Computed values

A vanadium substitutional on aluminum in zinc-blende aluminium phosphide was studied in HSE06 (remark: this method missed its lab check on levels), where its spectral width of the emission at room temperature (h⁺ capture, initial q = -1) equals 0.28 eV.

Within HSE06, a tungsten substitutional on zinc in MgZnSe2 [P-4m2, No. 115] (atomically ordered alloy) is found to have a luminescence band width at room temperature for capture of an electron by the defect with charge +2 of 0.37 eV.

A selenium substitutional on fluorine in calcium fluoride [Fm-3m, No. 225] was studied in HSE06 (remark: not checked against measurements), where its spectral width of the emission at room temperature (h⁺ capture, initial q = -1) equals 0.70 eV.

A zirconium substitutional on aluminum in magnesium aluminum oxide spinel was studied in HSE06 (remark: this method missed its lab check on levels), where its spectral width of the emission at room temperature (h⁺ capture, initial q = 0) equals 0.77 eV.

Within DD-RSH-CAM, a silver substitutional on zinc in Zn4SeS3 [P-43m, No. 215] (atomically ordered alloy) (remark: a charge may not be stable; a lower state may be missing; this method missed its lab check on levels) is found to have a luminescence band width at room temperature for capture of an electron by the defect with charge 0 of 0.30 eV.

A platinum substitutional on germanium in cristobalite-like germanium diselenide [I-42d, No. 122] was studied in HSE06 (remark: a lower state may be missing), where its luminescence band width at room temperature for capture of an electron by the defect with charge 0 equals 0.28 eV.

A tin substitutional on magnesium in MgZn7Se8 [F-43m, No. 216] (atomically ordered alloy) was studied in HSE06, where its spectral width of the emission at room temperature (h⁺ capture, initial q = +1) equals 0.41 eV.

Within HSE06, a silver interstitial in rhombohedral barium titanium oxide [R3m, No. 160] (remark: a lower state may be missing; this method missed its lab check on levels) is found to have a luminescence band width at room temperature for capture of an electron by the defect with charge +2 of 0.72 eV.

A silver interstitial in cubic perovskite strontium titanium oxide was studied in DD-RSH-CAM (remark: a lower state may be missing; this method missed its lab check on levels), where its luminescence band width at room temperature for capture of an electron by the defect with charge +2 equals 0.79 eV.

Within HSE06, Ru on Sc's site in cubic Sc2O3 [Ia-3] (on the 8a site with 6 O neighbours at a mean 2.12 Å) is found to have a luminescence band width at room temperature for capture of an electron by the defect with charge +1 of 0.67 eV.

A silicon interstitial in c-boron nitride was studied in DD-RSH-CAM (remark: a lower state may be missing; the guest may have taken a host atom's site; this method missed its lab check on levels), where its luminescence band width at room temperature for capture of an electron by the defect with charge +2 equals 0.78 eV.